Calculated properties

ScLiS$_{2}$ (P6$_{3}$mc)
functional: r2SCAN+rVV10
volume: 19.4 Å³/atom